r2SCAN gives Ca2Ir2GaGe [P4mm] an average volume per atom of 20.6 Å³/atom.
HSEsol predicts that NbMo7 [R-3m, no. 166] has a density of states N(E) averaged over approximately EF ± 0.4 eV of 0.407 states/eV per atom.
PET-OMat-S (machine-learned potential) gives TaVSi [P4/nmm, no. 129] (remark: without LO-TO splitting) an ω_max(Γ) of 424 cm-1.
r2SCAN gives CaCdPb [P-62m] a density of states N(E) averaged over approximately EF ± 0.2 eV of 0.166 states/eV per atom.